First-principles data

[SCAN] ZnPt3 (space group P4/mmm), on the lattice of FePt3: electronic density of states near the Fermi level (within about 0.4 eV) = 0.654 states/eV per atom
[LDA] CrN (space group I4/mmm), -4.5% biaxial strain in (001), no Poisson relaxation: electronic density of states near the Fermi level (within about 0.4 eV) = 0.764 states/eV per atom, largest local magnetic moment (spin contribution) = 1.950 Bohr magnetons; vs observed: unstrained CrN (phase not stated): ordered moment 2.4 μB (for Cr, 77 K)
[optB88-vdW] VSnTe4 (space group P3m1), no spin: electronic density of states near the Fermi level (within about 0.4 eV) = 0.955 states/eV per atom
[PBEsol] Zn5Pt5Li2 (space group Cmm2), (001) in-plane biaxial strain of -1.5%: electronic density of states near the Fermi level (within about 0.4 eV) = 0.344 states/eV per atom, E_strain = 4.952 meV per atom, mean in-plane stress σ∥ (positive = tensile) = -3.310 GPa
[PBE+D3(BJ)] ReMoS4 (space group C2/m), +2% uniaxial deformation along [001], cell otherwise fixed: electronic density of states near the Fermi level (within about 0.4 eV) = 0.416 states/eV per atom, E_strain = 3.084 meV per atom, longitudinal stress in uniaxial tension (+) or compression (−) = 2.976 GPa
[r2SCAN] Hf6CN5 (space group C2/m): electronic density of states near the Fermi level (within about 0.4 eV) = 0.242 states/eV per atom
[PBEsol] Nb3Ta4C7 (space group R3m): electronic density of states near the Fermi level (within about 0.4 eV) = 0.328 states/eV per atom
[PBEsol] CoNi3Fe3Mn (space group Pmm2), at 9 GPa: electronic density of states near the Fermi level (within about 0.4 eV) = 1.268 states/eV per atom, near-EF spin polarization = -19.32 %, largest local magnetic moment (spin contribution) = 2.582 Bohr magnetons
[PBE] AlCo6Ir2Ta3 (space group Cm): electronic density of states near the Fermi level (within about 0.4 eV) = 1.115 states/eV per atom
[LDA] Ti3Hf4N7 (space group C2/m): electronic density of states near the Fermi level (within about 0.4 eV) = 0.378 states/eV per atom
[PBE] Zn17La2 (space group R-3m), uniaxial strain ε = +2.25% along [1-100]: electronic density of states near the Fermi level (within about 0.4 eV) = 0.280 states/eV per atom, E_strain = 2.888 meV per atom, longitudinal stress in uniaxial tension (+) or compression (−) = 2.650 GPa
[r²SCAN+rVV10] VTi2WS8 (space group Cmm2): electronic density of states near the Fermi level (within about 0.4 eV) = 0.602 states/eV per atom
[r2SCAN] Ti3Nb2Cr3N8 (space group Pm): electronic density of states near the Fermi level (within about 0.4 eV) = 0.323 states/eV per atom, near-EF spin polarization = -16.15 %, largest local magnetic moment (spin contribution) = 2.169 Bohr magnetons
[r²SCAN+rVV10] NiCoFe2B2 (space group Pma2): electronic density of states near the Fermi level (within about 0.4 eV) = 0.585 states/eV per atom, near-EF spin polarization = -51.22 %, largest local magnetic moment (spin contribution) = 2.404 Bohr magnetons
[PBEsol] W3TaSi8 (space group Immm) (remark: doubtful: the average over energy may be far from the value at the Fermi level itself, and can even change the other way): electronic density of states near the Fermi level (within about 0.4 eV) = 0.233 states/eV per atom
[PBE] Hf2RuSiO8 (space group P-4m2), at 1.5 GPa: electronic density of states near the Fermi level (within about 0.4 eV) = 0.107 states/eV per atom
[r²SCAN+D3(BJ)] Mo3TaS8 (space group P-6m2), -1.5% biaxial strain in (0001), no Poisson relaxation: electronic density of states near the Fermi level (within about 0.4 eV) = 0.164 states/eV per atom, E_strain = 7.578 meV per atom, mean in-plane stress σ∥ (positive = tensile) = -4.600 GPa
[PBE] MoW2O9 (space group P4/mmm), at 5 GPa: electronic density of states near the Fermi level (within about 0.4 eV) = 0.096 states/eV per atom
[PBE] Zr2Si4C3Ge3 (space group P3m1): electronic density of states near the Fermi level (within about 0.4 eV) = 0.300 states/eV per atom
[PBE] Ir2NbHfO8 (space group C2/m), uniaxial strain ε = +1% along [001]: electronic density of states near the Fermi level (within about 0.4 eV) = 0.308 states/eV per atom, E_strain = 0.318 meV per atom, longitudinal stress in uniaxial tension (+) or compression (−) = 0.955 GPa
[PBE] PdSe (space group P42/m): electronic density of states near the Fermi level (within about 0.4 eV) = 0.229 states/eV per atom
[PBEsol] Mn2PtPd (space group Pmmm), +1.2% uniaxial strain along [100] (remark: doubtful: the run may have ended in a false, metastable or unconverged electronic or spin state): electronic density of states near the Fermi level (within about 0.4 eV) = 0.551 states/eV per atom
[PBEsol] Mo5ZrN6 (space group C2/m): electronic density of states near the Fermi level (within about 0.4 eV) = 0.387 states/eV per atom
[RPBE] NbHf3O8 (space group P-4m2) (remark: doubtful: the average over energy may be far from the value at the Fermi level itself, and can even change the other way): electronic density of states near the Fermi level (within about 0.4 eV) = 0.260 states/eV per atom